Calculated properties

When interstitial hydrogen near the interfaces of a Hf₀.₅Zr₀.₅O₂/SiO₂ bilayer dielectric on Si(001) (0.7 Å into the amorphous SiO2 from interface 2, the first interface of SiO2 with Hf0.5Zr0.5O2, bonded to 1 O at charge +1, bonded to 1 Hf + 1 Zr at charge -1) is calculated with TASK (remark: one site in one model; shallow levels aren't counted; its depth differs with its charge), the equilibrium charge state at EF = E_VBM of Si is 1 e and the stable charge q with the Fermi energy at the bottom of the Si conduction band is -1 e. We ran r2SCAN on an O atom (bonded to 2 In and 1 Ga; to 3 In and 1 Ga without the defect; 3.72 Å from the defect) at interstitial H (charge +1; as a hydroxyl; nearest metals In at 2.6 Å, Ga at 2.6 Å, In at 2.7 Å, In at 2.8 Å and In at 3.5 Å) in a-InGaO (In:Ga = 2:1) (remark: such values missed their lab check; a learned potential made the glass) and found that its NQCC C_Q for ¹⁷O is 4.09 MHz and its electric field gradient asymmetry parameter is 0.56. We ran binary-encounter-Bethe (BEB) theory on G0W0 levels//ωB97X-D3(BJ) on gaseous SbH2(NMe2) (name: (dimethylamido)dihydridoantimony) (remark: not checked against measurements) and found that its electron impact energy at maximum σ_ion is 66 eV. When a C atom (in a molecule with no bond to the surface; bonded to 2 H and 2 C; one of 4 alike) of intact adsorbed HexSH on Si(100)-(2×1), with one OH and one H on each dimer, and every OH on the same side of the row (coverage 0.85 per nm²) is calculated with HSE06 ΔSCF on r²SCAN+rVV10 geometries (remark: its lab check passed, but had no case like this; the surface is metastable, as it has a lower form), the C 1s core-level binding energy (CLBE, from the surface's pre-adsorption vacuum level, aligned to one measured peak) is 289.20 eV. We ran PBE0-D3(BJ)/SMD//B3LYP-D4 on the aqueous oxidation of the Si-Si bond of Si(SiH3)2(OH)-SiH3 (a cluster model of silicon) by H2O2 (4 further explicit waters, etchant at 1 mol/L, multistep oxidation) (remark: this method missed its lab check) and found that its Gibbs free energy barrier at 25 °C (largest rise from the reactants or any preceding minimum) is 80.7 kJ/mol and its base-10 logarithm of the per-bond Eyring rate in s⁻¹ at 25 °C and an etchant concentration of 1 mol L⁻¹ is -1.4. When gaseous BH(tBu)2 (name: bis(tert-butyl)borane) is calculated with binary-encounter-Bethe (BEB) theory on G0W0 levels//ωB97X-D3(BJ) (remark: not checked against measurements), the Maxwellian EII rate coefficient at kT_e = 2 eV is 4.5e-16 m³/s, the Maxwellian EII rate coefficient at kT_e = 3 eV is 4.3e-15 m³/s, the Maxwellian EII rate coefficient at kT_e = 5 eV is 3.2e-14 m³/s and the Maxwellian EII rate coefficient at kT_e = 10 eV is 1.8e-13 m³/s. We ran RPBE//r²SCAN+rVV10 on a neutral Sn atom on Si's site in 3C-SiC(001) 2×1 covered by H (1.52 nm² surface cell) (remark: r2SCAN+rVV10 missed its lab check) and found that its layer-9-to-top-layer segregation energy, negative values favour segregation is -1.40 eV, its E(layer 3, between dimer rows) − E(layer 9) is -0.17 eV and its segregation energy from layer 9 to layer 3 (beneath a dimer row), negative if favorable is -0.04 eV. We ran HSE06 on r²SCAN geometries on an H atom (neighbours Ga at 1.62 Å (which has 3 O), Zn at 1.94 Å (3 O); nearest O at 2.70 and 2.74 Å) at an O vacancy holding one H (charge -1; as H on metal; the missing O was bonded to 1 Ga and 3 Zn; nearest metals Ga at 1.8 Å, Zn at 2.1 Å, Zn at 2.2 Å, Zn at 2.8 Å and Zn at 3.2 Å) in a-GaZnO (Ga:Zn = 1:2) (remark: such values missed their lab check, which had only other elements; a learned potential made the glass; metals trap two of the electrons, and in HSE06 such forms are almost never as stable as charge +1) and found that its ²H quadrupole coupling C_Q (eQV_zz/h) is 0.072 MHz and its electric field gradient asymmetry parameter is 0.18. We ran r²SCAN ΔSCF on Cl substituting for O complexed with Ta substituting for Zr in baddeleyite (ZrO₂) (charge -2, on the O site with 3 Zr at 2.05 to 2.16 Å, atom: Cl with 3 Zr at 2.44 to 3.31 Å, 1 Ta at 2.46 Å and 8 O at 2.66 to 3.13 Å, part of the defect) (remark: such values missed their lab check, which had only other elements) and found that its Cl 2p core-level binding energy shift relative to substitutional Cl on the O site in charge state +1 is -0.89 eV, its initial-state Cl 2p binding-energy shift with respect to the Cl_O defect with charge +1 is -0.77 eV and its final-state component of the Cl 2p CLS (vs. Cl_O with q = +1) is -0.12 eV. When an O atom (bonded to 1 In and 3 Zn; 3.93 Å from the defect) at interstitial H (charge -1; as a hydroxyl; nearest metals Zn at 2.3 Å, In at 2.4 Å, Zn at 2.5 Å, Zn at 2.6 Å and In at 3.1 Å) in a-InZnO (In:Zn = 1:2) is calculated with HSE06 on r²SCAN geometries (remark: such values missed their lab check; a learned potential made the glass; it may ionize in a larger cell; metals trap two of the electrons, and in HSE06 such forms are almost never as stable as charge +1; includes a lasting rearrangement of the glass), the NQCC C_Q for ¹⁷O is -2.87 MHz. We ran RPBE//r²SCAN+rVV10 on the ligand transfer F* + Ga(NMe2)3 → NMe2* + GaF(NMe2)2, which hands NMe2 to a top Li atom (originally bonded to 5 F) on (100) surface of LiF (1.18 nm² surface cell) (remark: r2SCAN+rVV10 missed its lab check on barriers; a higher saddle may lie on the way; a lower path may exist; no saddle was found; the product has a lower form) and found that its overall activation barrier including product desorption (maximum energy increase from any state to a subsequent one) is 2.74 eV. We ran HISS on extra O atom at an interstitial site near the amorphous HfO₂/amorphous In₃GaZn₂O₈ interface (interface 1, depth 5.9 Å into a-HfO₂, CN(Hf) = 2 and CN(O) = 1 for charge +2, CN(Hf) = 3 for charge -2) (remark: one site in one model; includes a wider rearrangement of the stack; the defect moves or rebonds away from this site; not converged with the cell's size; its depth differs with its charge; the same calculation in HSE06 missed its lab check) and found that its effective correlation energy U for defect charge q = -1 is -0.72 eV. When an O vacancy holding one H in amorphous In-Nb oxide (In:Nb = 5:1) (site-averaged) is calculated with DD-PBE0 (remark: a learned potential made the glass; not checked against measurements; leaves out levels buried in the valence band, so may be too shallow; some of its traps are shallow in r2SCAN, and may ionise in a larger cell), the occupied Kohn–Sham defect level relative to the CBM, q = -1 is -1.48 eV. We ran HSE06 on Ni substituting for Ga in cubic ordered Ga₀.₈₇₅Al₀.₁₂₅As (#216) (alloy with ordered site occupancy, 4a crystallographic site with 4 adjacent arsenic atoms, 2.46 Å away on average) (remark: unreliable, as a larger cell changes the relaxation energy greatly; this method missed its lab check on levels) and found that its structural relaxation energy after a defect of charge 0 captures an electron is 0.15 eV and its average phonon energy for electron capture in charge state 0 is 20 meV. When B substituting for Si complexed with Mg substituting for Si in 4H-SiC (#186) (4H polytype, charge -2, spin 1/2, on the quasi-cubic site of Si and the quasi-cubic site of Si, about C1 symmetry, nucleus: Mg with 4 C at 2.07 to 2.20 Å, part of the defect, 2.2 Å from the atom with the most spin) is calculated with HSE06 (remark: the isotropic part lacks core polarization), the ²⁵Mg isotropic hyperfine coupling constant is -0.40 MHz and the ²⁵Mg axial hyperfine parameter b (A∥ = a + 2b) is -3.45 MHz. We ran LAK on r²SCAN geometries on an In atom (with a share of the trapped electrons; neighbours O at 2.10, 2.20 and 2.21 Å; nearest metal In at 2.86 Å; 1.7 Å from the defect) at an O vacancy with one H 3.1 Å away (charge -1; as H on metal; the missing O was bonded to 1 In, 1 Ga and 2 Zn; the metals nearest to the vacant site are In at 1.7 Å, In at 2.1 Å, Zn at 2.2 Å, Ga at 2.7 Å and Zn at 3.2 Å) in amorphous In-Ga-Zn-O (In:Ga:Zn = 1:1:2) (remark: such values missed their lab check, which had only other elements; a learned potential made the glass; metals trap two of the electrons, and in HSE06 such forms are almost never as stable as charge +1; includes a lasting rearrangement of the glass) and found that its ¹¹⁵In C_Q is -258 MHz and its electric field gradient asymmetry parameter is 0.46. We ran DD-PBE0 on HSE06 geometries on a Si-on-Hf antisite complexed with a Si-on-Hf antisite in zircon-type HfSiO₄ (charge -1, spin 1/2, about C1 symmetry, nucleus: Hf with 8 O at 2.06 to 2.31 Å, 3.19 Å from the atom with the most spin) (remark: this charge is never the stable one; the isotropic part lacks core polarization) and found that its ¹⁷⁷Hf Fermi contact hyperfine interaction is 1.16 MHz and its dipolar ¹⁷⁷Hf hyperfine coupling constant T (A∥ = a_iso + 2T) is 0.16 MHz. We ran r2SCAN on an In atom (bonded to 5 O at 2.11 to 2.34 Å) in amorphous In-Ga-Zn oxide (In:Ga:Zn = 1:2:1) (defect-free, quenched sample 6) (remark: such values missed their lab check, which had only other elements; a learned potential made the glass) and found that its ¹¹⁵In C_Q is 198 MHz and its electric field gradient asymmetry parameter is 0.81. We ran r²SCAN on r²SCAN+rVV10 geometries on a Cl atom (bonded to In, and to Ni of the surface) of intact adsorbed InCl3 on pristine NiSi(010) in the Pnma setting with b as the smallest lattice parameter (surface coverage 0.89 nm⁻²) (remark: the thin slab distorts; the surface is metastable, as it has a lower form; partly dissociated, with a bond stretched by over 18%; at best metastable, as a reacted form is lower) and found that its ground-state partial charge on Cl from Bader analysis is -0.57 e, its Bader charge of Cl with the core hole (hole charge included) is -0.02 e and its core-hole-induced increase in the adsorbate's Bader electron count (overestimates CT) is 0.62. We ran HSE06 on Hf substituting for Si complexed with S substituting for O in α-quartz SiO₂ (ground-state structure at each charge state q) (remark: the supercell may bias an open shell's anisotropy; not checked against measurements) and found that its hydrostatic strain-induced shift in formation energy for charge state q = +1 at ΔV/V = -1.5%, with EF at the valence band maximum is 73 meV, its hydrostatic strain-induced shift in formation energy for charge state q = +1 at ΔV/V = +1.5%, with EF at the valence band maximum is -59 meV, its formation energy at -2% (001) biaxial strain relative to the unstrained crystal, charge state +1, Fermi level at the valence band maximum is 193 meV, its formation energy at +2% (001) biaxial strain relative to the unstrained crystal, charge state +1, Fermi level at the valence band maximum is -104 meV, its ΔE_form (-1% strain, uniaxial stress ∥ [100], q = +1, EF at VBM, most stable orientation) is -44 meV and its ΔE_form (+1% strain, uniaxial stress ∥ [100], q = +1, EF at VBM, most stable orientation) is -72 meV. We ran r²SCAN on HSE06 geometries on C on O's site next to S on O's site in monoclinic HfO2 (P21/c) (charge -1, spin 1/2, on the O site with 4 Hf at a mean 2.20 Å and the O site with 3 Hf at a mean 2.08 Å, about C1 symmetry, nucleus: O with 3 Hf at 2.02 to 2.18 Å, 4.25 Å from the atom with the most spin) (remark: this charge is never the stable one) and found that its eQV_zz/h at the ¹⁷O nucleus is 0.50 MHz and its ∫(ρ↑ − ρ↓) dV over the atom's Voronoi cell is 0.013 electrons. We ran ωB97X-D3(BJ) on the transition state for the gas-phase protolysis reaction SnH₂(CH₃)₂ + H₂ → SnH₃(CH₃) + CH₄ (on the S = 0 spin surface) and found that its distance between the Sn and C atoms of the bond being broken is 2.43 Å, its Mayer bond order of the scissile tin–carbon bond is 0.47, its d(H–H) of the breaking bond is 1.15 Å, its Mayer bond order (MBO) of the H–H bond being broken is 0.38, its length of the forming Sn–H bond is 2.09 Å and its Sn–H Mayer bond order (forming bond) is 0.38. We ran harmonic transition-state theory on r²SCAN+rVV10//rev-vdW-DF2 on the reaction cyclo[C(O)CCHCHCHCCHCH]* → CHCHCCHCHCHCCO* on Rh(100) (remark: the same calculation in rev-vdW-DF2 missed its lab check on barriers) and found that its log10(kf/s⁻¹) at 200 °C is 4.1, its log10(kf/s⁻¹) at 300 °C is 5.8, its log10(kf/s⁻¹) at 400 °C is 6.9 and its log10(k_−1/s⁻¹), reverse step, T = 300 °C is -5.8. When an adsorbed Al monomer at a type-B step (triangular microfacet) on Ag(111) is calculated with PBEsol (remark: the adatom is metastable, as it's lower once it enters or rearranges the surface), the E_step − E_terrace (adatom at the lower step edge) is -0.774 eV.